{"formula": "CaNiAlSi₂", "sg": "I4̄m2, no. 119", "xc": "r2SCAN", "remark": "without LO-TO splitting", "highest phonon wavenumber at q = 0 (without LO–TO splitting) [1/cm]": 427}
{"formula": "B₂PAs", "sg": "Pmc2₁, no. 26", "xc": "PBEsol", "remark": "without LO-TO splitting", "highest phonon wavenumber at q = 0 (without LO–TO splitting) [1/cm]": 769}
{"formula": "Li₂Mg₂TlGaO₆", "sg": "C2, no. 5", "xc": "r2SCAN", "remark": "without LO-TO splitting", "highest phonon wavenumber at q = 0 (without LO–TO splitting) [1/cm]": 598}
{"formula": "Ti₂CSb", "sg": "R3̄m, no. 166", "xc": "PET-OMat-S (machine-learned potential)", "remark": "without LO-TO splitting", "highest phonon wavenumber at q = 0 (without LO–TO splitting) [1/cm]": 590}
{"formula": "Cd₈S₆SeTe", "sg": "R3m, no. 160", "case": "+1% uniaxial strain along [0001]", "xc": "r2SCAN", "remark": "without LO-TO splitting", "highest phonon wavenumber at q = 0 (without LO–TO splitting) [1/cm]": 289}
{"formula": "Ge3S4Se2", "sg": "C2/m", "xc": "rVV10", "remark": "without LO-TO splitting", "highest phonon wavenumber at q = 0 (without LO–TO splitting) [1/cm]": 335}
{"formula": "Ir3Ga2B", "sg": "Pmm2", "xc": "PET-OMat-S (machine-learned potential)", "remark": "without LO-TO splitting", "highest phonon wavenumber at q = 0 (without LO–TO splitting) [1/cm]": 604}
{"formula": "Pt₃Au₂Cu", "sg": "P3̄m1, no. 164", "case": "-1.5% uniaxial strain along [1-100]", "xc": "EAM (force field)", "remark": "without LO-TO splitting", "highest phonon wavenumber at q = 0 (without LO–TO splitting) [1/cm]": 229}